First-principles data

Compound; Symmetry; System; Theory; Remark; Emission width at 0 K (hole capture at charge 0) [eV]
monoclinic HfO2; P21/c; interstitial H next to interstitial N, net spin 1 μB at charge +1 and 0 μB at charge 0, in a metastable form at charge 0; HISS; "one charge is never the lowest (negative U); the host also self-traps holes; such values missed their lab check"; 0.59